Simulation summary

TiGeSiO6 (space group P2, #3) (-1% biaxial strain parallel to (001)) was studied in r²SCAN, where its longest distance from Si to its first shell of neighbours equals 1.618 Å and its strain normal to the (001) plane equals 1.192 %.
rutile copper difluoride (space group P42/mnm, #136) was studied in PBEsol, where its density of states within about 0.2 eV of the Fermi level equals 1.069 states/eV per atom.
SmMn2Si2 (space group I4/mmm, #139) (-2% biaxial strain parallel to (001)) was studied in LDA, where its density of states within about 0.2 eV of the Fermi level equals 2.392 states/eV per atom, its spin polarisation near the Fermi level equals 80.14 % and its largest spin moment on one atom equals 5.378 μB.
ordered In0.5Ga0.5S (space group R3m, #160) (cell parameters taken from InGaSe2) was studied in PBEsol+D3(BJ), where its bulk modulus equals 14 GPa.
Within PBE+D3(BJ), ordered AlAs0.75Sb0.25 (space group R3m, #160) (+1% biaxial strain parallel to (0001)) is found to have an energy relative to the unstrained cell of 2.208 meV/atom and a mean in-plane stress, positive in tension of 1.423 GPa.
Within LDA, Zr4AlN3 (space group P63/mmc) (at 10 GPa) is found to have a calculated band gap of 0.00 eV.
Within PBE, Al4PAs3 (space group Amm2) (on the lattice of Ga4PAs3) is found to have a hole mass (harmonic mean over directions) of 0.250 m_e.
Within PET-OMAD-S+D3(BJ) (machine-learned potential), hexagonal tripotassium bismuthide (space group P63/mmc, #194) is found to have a shear modulus (Hill average) of 7.48 GPa, a Young's modulus (Hill average) of 18.75 GPa, an elastic constant C11 of 26.73 GPa, an elastic constant C12 of 10.22 GPa, an elastic constant C13 of 2.83 GPa and an elastic constant C33 of 29.21 GPa.
Within PBEsol, Ag5Ge2 (space group R-3m, #166) is found to have a volume of 17.8 Å³ per atom.
Within LAK, InGaAl2Sb4 (space group P1) (P1 order with 50% unlike pairs) (remark: doubtful: it includes the strain energy of another functional's geometry) is found to have an energy relative to the Cm order with 46% unlike pairs of 0.136 meV/atom.
C15 ZrMo2 (space group Fd-3m, #227) (-0.8% biaxial strain parallel to (001)) was studied in PBEsol (remark: without LO-TO splitting), where its highest zone-center phonon frequency equals 338 cm⁻¹.
Within PET-OMat-S (machine-learned potential), Li2Mg (space group Cmcm, #63) is found to have a shear modulus (Hill average) of 8.13 GPa, a Young's modulus (Hill average) of 21.46 GPa, a Poisson's ratio (Hill average) of 0.320, a longitudinal speed of sound in a polycrystal of 5.438 km/s, a transverse speed of sound in a polycrystal of 2.797 km/s and an elastic Debye temperature of 341.6 K.
A sheet of VSe2 (+1.6% biaxial strain in its plane) was studied in PBE (remark: not the ground state), where its work function equals 5.06 eV.
Within PBE+D3(BJ), ordered In0.5Ga0.5Se0.5Te0.5 (space group R3m, #160) (+1.5% biaxial strain parallel to (0001)) is found to have a volume of 29.9 Å³ per atom.
In experiments on CdS (P63mc), the bulk modulus is 62 GPa. wurtzite CdS (space group P63mc) was studied in MACE-MPA-0+D3(BJ) (machine-learned potential), where its bulk modulus equals 56 GPa.
PbSrTi2O6 (space group P-6m2, #187) was studied in SevenNet-l3i5 (machine-learned potential) (remark: without LO-TO splitting), where its highest zone-center phonon frequency equals 680 cm⁻¹.